Computed values

antiparallel bilayer of BN sliding from Ab Ba to Ab Cb stacking, stacking sequence read from the bottom up, capital letters denote anions by optB86b-vdW (remark: not checked against measurements) => peak interlayer shear stress (out of Ab Ba stacking) 301 MPa
bilayer of BiTeBr (Te-Bi-Br from the bottom) sliding from AbC AbC to AbC BcA stacking, stacking sequence read from the bottom up, capital letters denote anions by DFT (LDA) (remark: not checked against measurements) => interlayer shear strength τs out of AbC AbC stacking 385 MPa